First-principles data

| compound | symmetry | case | experimental value | method | result |
|---|---|---|---|---|---|
| copper scandium sulfide (Cu3ScS3) | P-31m, No. 162 | - | - | HSE06 | formation enthalpy -0.97 eV atom⁻¹ |
| gadolinium niobium nitride (Gd3Nb2N6) | I4/mmm, No. 139 | - | - | r²SCAN | bulk modulus 179 GPa |
| (C2H6SBr)2(TeBr6) | P-1, No. 2 | - | - | r2SCAN+D4 | atomic volume 18.8 Å³/atom |
| KAsSeS | Cm, No. 8 | temperature: 300, doping: 20 | - | a constant relaxation time in r2SCAN with spin-orbit coupling | constant-relaxation-time thermoelectric power for 10²⁰ electrons/cm³ at 300 K -74 μV K⁻¹; S (p-type, 10²⁰ cm⁻³, 300 K, constant τ) 107 μV K⁻¹ |
| ScZr6In | Pmmn | - | - | r²SCAN | modulus of rigidity 42 GPa; E-modulus 109 GPa |
| Gd-Y-Pb compound GdYPb | P63/mmc, No. 194 | - | - | r²SCAN | crystal density 8.70 g/cc; E_hull (compound itself excluded from the hull) 27 meV atom⁻¹; atomization energy per atom 4.28 eV atom⁻¹; DOS at EF 0.26 per eV per atom |
| cesium bismuth fluoride (CsBiF6) | R-3, No. 148 | - | - | PBE0 | calculated minimum direct energy gap 6.48 eV; crystal density 4.61 g/cc |
| thallium aluminum fluoride (Tl3Al2F9) | R3m, No. 160 | - | - | r²SCAN | calculated minimum direct energy gap 5.47 eV |
| LiMo2SbO8 | C2/c, No. 15 | - | - | r²SCAN | calculated E_gap 2.09 eV |
| InOI | Pmmn | orbitals: I In O | - | r2SCAN+rVV10 | exfoliation energy (E_exf) 15.6 meV/Å^2; I s contribution to the monolayer valence band maximum 0.0 %; I p contribution to the monolayer valence band maximum 99 %; In s contribution to the monolayer valence band maximum 0.0 %; In p contribution to the monolayer valence band maximum 0.0 %; O s contribution to the monolayer valence band maximum 0.0 % |
| titanium phosphide (Ti3P) | Pm-3n, No. 223 | - | - | r²SCAN | atomic volume 14.7 Å³/atom |
| Sc3Pt4Ge4 | Immm | - | - | r²SCAN | atomic volume 17.1 Å³/atom |
| La2Cd3Pb3 | Pmmm | - | - | r²SCAN | net magnetization 0.00 Bohr magnetons per atom |
| LuCuGe | P63mc | - | - | r²SCAN | crystal density 9.76 g/cc; E_hull (compound itself excluded from the hull) -59 meV atom⁻¹; atomization energy per atom 4.74 eV atom⁻¹; DOS at EF 0.12 per eV per atom |
| vanadium oxide (V2O5) | F-43m, No. 216 | - | V2O5 (rhombic, Pmmn): density = 3.357 g/cm³ (291 K) | r2SCAN+U | crystal density 3.20 g/cc; E_hull (compound itself excluded from the hull) 277 meV atom⁻¹ |
| yttrium magnesium indium chloride (YMgInCl6) | P312, No. 149 | - | - | r2SCANh | atomic volume 30.4 Å³/atom |